Simulation summary

Crystal & Space group & Functional & Remark & Magnetic moment [Bohr magnetons per atom] \\
\hline
HfCd & Pm-3m & r2SCAN & - & 0.00 \\
Ag$_2$AlCrO$_4$ & R-3m & r2SCAN+U & - & 0.00 \\
Mg$_3$PoSe$_2$ & Imm2 & r2SCAN+rVV10 & - & 0.00 \\
Cs3Gd2Cl9 & P-3m1 & r2SCAN+rVV10 & the magnetic order is undecided & 0.00 \\
V$_2$CoB$_2$ & Cmmm & PBE & - & 0.37 \\
Mg-stabilized sodium β″-alumina (Na$_2$MgAl$_{10}$O$_{17}$) & R3m & r2SCAN+rVV10 & - & 0.00 \\
RbGaSb2 & Cc & r2SCAN+rVV10 & - & 0.00 \\
SiO$_2$ & R-3m & r2SCAN+rVV10 & - & 0.00 \\
La$_2$Pd$_2$In & P4/mbm & r2SCAN & - & 0.00 \\
elpasolite Rb$_2$NaLuF$_6$ & - & r2SCAN & - & 0.00 \\
KNbO$_2$S & P4mm & r2SCAN+rVV10 & - & 0.00 \\
Ti3MoAl4 & I4/mmm & r2SCAN & - & 0.00 \\
BaMo$_3$Te$_3$ & P6$_3$/m & r2SCAN+rVV10 & - & 0.00 \\
Ag$_5$AsS$_4$ & Cmc2$_1$ & PBE & - & 0.00 \\
Hf3Zr3N8 & R3 & r2SCAN+rVV10 & - & 0.00 \\
La4O4S3 & Amm2 & vdW-DF-cx & - & 0.00 \\
ZrTiGe & P4/nmm & r2SCAN & - & 0.30 \\
LaPt$_2$Al$_2$ & I4/mmm & PBEsol & - & 0.00 \\
MgAl$_2$O(BO$_3$)$_2$ & P-31c & HSE06 & - & 0.00 \\
Cr(OH)$_3$ & P31m & PBE & - & 0.43 \\
Ni2BeGaGe & P3m1 & r2SCAN & - & 0.00 \\
HgNiMn2O6 & R-3 & PBE & - & 0.00 \\
SrP$_2$ & P2$_1$/c & r2SCAN & - & 0.00 \\
Ba$_2$CaAs$_2$ & Cmc2$_1$ & PBE & - & 0.00 \\